| compound | case | method | maximum restoring force on the F atom [eV/Å] | displacement of F along the outward surface normal at the maximum restoring force [Å] | polar angle of the outgoing velocity as the F comes free [°] | in-plane kinetic energy of F on leaving the surface [eV] | instantaneous kinetic energy of the substrate atoms as the F breaks clear [eV] | max. displacement in the slab as the F gets clear [Å] |
|---|---|---|---|---|---|---|---|---|
| fluorinated m-ZrO2(-111) slab with F coverage of 18.0 nm⁻² | recoil ejection of F from the surface, outermost F atom with 1 F-Zr bond to the surface, 7.175 eV recoil along the outward surface normal, 1.33 nm² cell, 0 K, single trajectory | r2SCAN molecular dynamics | 3.93 | 0.54 | 15 | 0.07 | 0.21 | 0.31 |